With DFT (r2SCAN), we obtain for Ga3Sn5 (Cmmm) a hyperbolic window width of 0.00 eV and an average interband ε₂ between 800 and 2500 nm of 34. With r²SCAN+rVV10, we obtain for orthorhombic PdRb2Se2 (Immm, #71) an electron density-of-states effective mass of 2.6 m_e, an effective density of states in the conduction band at 300 K of 1.1e+20 per cm³, a spacing of the two lowest CBs of 2.60 eV, a hole effective mass of 1.5 m_e, a hole DOS effective mass of 5.0 m_e and a valence band effective density of states N_v at 300 K of 2.8e+20 per cm³. With DFT (r2SCAN), we obtain for monoclinic Rb5SiO5H (C2/m, #12) a bulk-to-shear modulus ratio of 2.32, a P-wave velocity V_P of 3.66 km s⁻¹, a S-wave velocity V_S of 1.91 km s⁻¹, a v_m of 2.14 km s⁻¹, a T_D of 239 K and an amorphous limit of the lattice thermal conductivity of 0.58 W/m-K. Calculations on monoclinic C2H8CdCl3N (P21/c, #14) with r²SCAN+rVV10 shifted to the HSE06 gap yield a RI (589 nm, ⊥ bc plane) of 1.70, a refractive index for 589 nm light polarised parallel to the b-axis of 1.71 and a RI at 589 nm (along c) of 1.73.